Computed values

PdF₂ (palladium fluoride) (Pbca, No. 61) by r²SCAN linear response => magnon bandwidth by linear response 153 meV, Curie-Weiss temperature by linear response -470 K, magnon speed by linear response 60.2 km/s
Ag₅CuPt₂O₈ (silver copper platinum oxide) (C2/m, No. 12), transition: Néel by r²SCAN linear response => magnon bandwidth by linear response 238 meV
RbFeO2 (Ima2) by r²SCAN linear response => magnon bandwidth by linear response 185 meV, Curie-Weiss temperature by linear response -1519 K, magnon speed by linear response 59.6 km/s
KFePdF₆ (potassium iron palladium fluoride) (Pmma, No. 51) by r²SCAN linear response => magnon bandwidth by linear response 350 meV, Curie-Weiss temperature by linear response -522 K, magnon speed by linear response 38.4 km/s
NiCN₂ (Pnnm, No. 58) by r²SCAN linear response => magnon bandwidth by linear response 75 meV, Curie-Weiss temperature by linear response -230 K, magnon speed by linear response 38.1 km/s
KFeF₅ (potassium iron fluoride) (P4/mmm, No. 123) by r²SCAN linear response => magnon bandwidth by linear response 52 meV, Curie-Weiss temperature by linear response -312 K, magnon speed by linear response 30.8 km/s
BaCoS₂ (barium cobalt sulfide) (I-42d, No. 122) by r²SCAN linear response => magnon bandwidth by linear response 72 meV, Curie-Weiss temperature by linear response -236 K, magnon speed by linear response 24.2 km/s
CuO (copper oxide) (I4/mmm, No. 139) by r²SCAN linear response => magnon bandwidth by linear response 422 meV, Curie-Weiss temperature by linear response -258 K, magnon speed by linear response 151.2 km/s